Simulation summary

1. ScHf₃N₂S₂ (P3m1, No. 156): rev-vdW-DF2 density of states within about 0.2 eV of the Fermi energy 0.358 states/eV per atom
2. Co₂RuSn (Fm3̄m, No. 225): r²SCAN+rVV10 density of states within about 0.2 eV of the Fermi energy 0.578 states/eV per atom, mean Fermi speed 4.789 10⁵ m/s, spin polarization around the Fermi energy -38.52 %, maximum atom-resolved spin moment 1.744 μ_B
3. HgBiP (P3m1, No. 156): r2SCAN density of states within about 0.2 eV of the Fermi energy 0.228 states/eV per atom
4. NbCoNiAl (F-43m), -1% uniaxial strain along [111]: HSE06 density of states within about 0.2 eV of the Fermi energy 0.397 states/eV per atom, spin polarization around the Fermi energy -4.23 %, maximum atom-resolved spin moment 1.801 μ_B
5. VNb₂CN₂ (Amm2, No. 38), constrained to the TaNb₂CN₂ lattice: optB88-vdW density of states within about 0.2 eV of the Fermi energy 0.560 states/eV per atom
6. HfTi₂Zn₃ (P3̄m1, No. 164): PBEsol density of states within about 0.2 eV of the Fermi energy 0.372 states/eV per atom, G_VRH 54.07 GPa, modulus of elasticity (Hill average) 142.1 GPa, stiffness matrix element C11 233.1 GPa, stiffness matrix element C12 86.06 GPa, stiffness matrix element C13 61.88 GPa
7. YAlGa (P6̄m2, No. 187), constrained to the YAlSi lattice: LDA density of states within about 0.2 eV of the Fermi energy 0.506 states/eV per atom, mean Fermi speed 5.339 10⁵ m/s
8. Mo₂Mn₃Si (R3̄m, No. 166): WC density of states within about 0.2 eV of the Fermi energy 1.046 states/eV per atom, spin polarization around the Fermi energy 35.57 %, maximum atom-resolved spin moment 1.381 μ_B
9. Y₂C electride (R3̄m, No. 166): HSE06 density of states within about 0.2 eV of the Fermi energy 0.463 states/eV per atom, mean Fermi speed 3.971 10⁵ m/s
10. Pt2AsTe (P-6m2): PBEsol density of states within about 0.2 eV of the Fermi energy 0.635 states/eV per atom, mean Fermi speed 5.297 10⁵ m/s, free-carrier plasma energy averaged over all directions 6.309 eV, intraband plasma frequency ωp (E ∥ ab) 6.023 eV, Drude plasma frequency for light polarized along c 6.845 eV, ρ0λ averaged over transport directions 9.351 10⁻¹⁶ Ω m²
11. Ti₆AgGa (P6̄m2, No. 187): HISS (remark: doubtful: the run may have ended in a false, metastable or unconverged electronic or spin state) density of states within about 0.2 eV of the Fermi energy 0.845 states/eV per atom
12. WRu3 (Pmmn): r2SCAN density of states within about 0.2 eV of the Fermi energy 0.960 states/eV per atom, energy difference ΔE with respect to the P63/mmc phase 16.78 meV/atom
13. Cr₃PtN (Pm3̄m, No. 221): BEEF-vdW (remark: not the ground state; doubtful) density of states within about 0.2 eV of the Fermi energy 1.531 states/eV per atom
14. AuZn₂Ga (P4/mmm, No. 123): r2SCAN density of states within about 0.2 eV of the Fermi energy 0.272 states/eV per atom, free-carrier plasma energy averaged over all directions 7.907 eV, intraband plasma frequency ωp (E ∥ ab) 8.203 eV, Drude plasma frequency for light polarized along c 7.280 eV, ρ0λ averaged over transport directions 9.756 10⁻¹⁶ Ω m², product of resistivity and electron mean free path in the ab plane 8.999 10⁻¹⁶ Ω m²
15. Sc3CoAl3Si2 (P-62m): HSE06 density of states within about 0.2 eV of the Fermi energy 0.226 states/eV per atom
16. FeOsRhGe (F4̄3m, No. 216): PBEsol density of states within about 0.2 eV of the Fermi energy 0.823 states/eV per atom, mean Fermi speed 2.533 10⁵ m/s, spin polarization around the Fermi energy -50.61 %, G_VRH 81.57 GPa, modulus of elasticity (Hill average) 220.8 GPa, stiffness matrix element C11 319.9 GPa